First-principles data

Q: What does optB88-vdW give for a substitutional molybdenum impurity at the scandium site in Sc$_{2}$AsS in R$\bar{3}$m, #166 (1 in 14)?
A: The D(E) averaged from about 0.4 eV below to about 0.4 eV above E$_{F}$ is 0.390 states/eV per atom.

Q: What does PBEsol give for Y$_{5}$Hf$_{3}$As$_{8}$ in R$\bar{3}$m, #166?
A: The D(E) averaged from about 0.4 eV below to about 0.4 eV above E$_{F}$ is 0.310 states/eV per atom.